Simulation summary

Ca2Co3Zn in #166; HSE06 (remark: doubtful); lowest zone-center optical phonon frequency (negative if imaginary) 92.43 cm^-1
ScPdSi in P-62m; PBEsol; lowest zone-center optical phonon frequency (negative if imaginary) 89.69 cm^-1; ρab (phonon-limited, 300 K) 50.00 uOhm cm; c-axis electron-phonon resistivity at 300 K 21.57 uOhm cm; λep 0.417; mean free path le of conduction electrons at 300 K 4.665 nm